DFT results

a bilayer of α-In2Se3-type Al2Se3 (fourfold side up) on α-In2Se3-type Al2Se3 (fourfold side down) in AbBcA AbCcA stacking (stacking written from the bottom layer up, anion sites capitalized) was studied in optB86b-vdW (remark: not checked against measurements; sensitive to the choice of valence shells), where its relative stacking energy, referenced to AbBcA BcAaB equals 78.91 meV per unit cell and its interlayer distance between facing atomic planes equals 3.857 Å.